Calculated properties

Within LAK on r²SCAN geometries, an O atom (neighbours Zn at 2.12 Å (which has 4 O), In at 2.12 Å (5 O), In at 2.16 Å (3 O), Zn at 2.27 Å (4 O); 2.98 Å from the defect) at an O vacancy holding one H (charge 0; as H on metal; the missing O was bonded to 1 In, 1 Ga and 1 Zn; nearest metals In at 1.5 Å, Ga at 1.8 Å, Zn at 2.2 Å, Zn at 3.4 Å and Zn at 3.5 Å) in low-density amorphous structure of InGaZnO$_{4}$ at 5.24 grams per cubic centimetre (remark: a learned potential made the glass; this form is never the stable one in HSE06) is found to have a spin-up minus spin-down s-electron count in the atomic PAW sphere of 0.006 electrons and an atomic p spin population (PAW sphere) of 0.039 electrons.

A Zn atom (neighbours O at 1.92, 1.97, 2.03, 2.10 and 2.37 Å; nearest metal Zn at 3.00 Å; 4.25 Å from the defect) at an O vacancy with two H 3.8 and 4.0 Å away (charge +1; as unbonded H and H on metal; the missing O was bonded to 3 Ga; the metals nearest to the vacant site are Ga at 1.7 Å, Ga at 2.1 Å, Ga at 2.5 Å, Ga at 3.0 Å and Ga at 3.4 Å) in a-GaZnO (Ga:Zn = 5:1) was studied in HSE06 on r²SCAN geometries (remark: a learned potential made the glass; this form is never the stable one in HSE06), where its spin-up minus spin-down s-electron count in the atomic PAW sphere equals 0.001 electrons, its atomic p spin population (PAW sphere) equals 0.001 electrons and its atomic d spin population ρ$_{d}$ within the PAW radius equals 0.001 electrons.